First-principles data

low-density amorphous InGaZnO4 (5.53 g/cm³), In atom (neighbours O at 2.08, 2.13, 2.14, 2.25, 2.27 and 2.36 Å; nearest metal Ga at 2.79 Å; 4.49 Å from the defect) at an O vacancy (charge +1; the missing O was bonded to 2 In and 2 Zn; nearest metals In at 1.9 Å, In at 2.2 Å, Zn at 2.4 Å, Zn at 3.1 Å and Zn at 3.6 Å)
functional: HSE06 on r²SCAN geometries
remark: a learned potential made the glass; this form is never the stable one in HSE06
net s spin on the atom (in its PAW sphere): 0.003 electrons
net p spin on the atom (in its PAW sphere): 0.000 electrons
net d spin on the atom (in its PAW sphere): 0.001 electrons